First-principles data

* pristine cobalt (0001) substrate, surface Co atom (bonded to 9 Co, and to C of the adsorbate; 0.1 Å above the adsorbate-free surface's top heavy atom; one of 2 alike) beside reacted RuCp2 (split into C10H9Ru (on Co) and H (on Co)), areal coverage of 1.19 per square nanometer: r²SCAN on r²SCAN+rVV10 geometries (remark: other products may be lower) ground-state Bader charge of Co 0.13 e, final-state Bader charge of Co, including the core-hole charge 0.00 e, ground-state μ_spin(Co) 1.88 μB, site-resolved Co spin moment after core-hole creation 0.52 μB, peak-to-peak variation of the initial-state cobalt 2p3/2 shift among like atoms 0.10 eV
* Si-terminated bare CoSi₂(111) surface (outermost trilayer Si-Co-Si), surface Co atom (bonded to H and 7 Si; 0.6 Å below the adsorbate-free surface's top heavy atom) beside reacted AlH3(NMe3) (split into C3H11AlN (on Co and Si) and H (on Co)), areal coverage of 0.91 per square nanometer: r²SCAN on r²SCAN+rVV10 geometries (remark: other products may be lower) ground-state Bader charge of Co -0.94 e, final-state Bader charge of Co, including the core-hole charge -0.68 e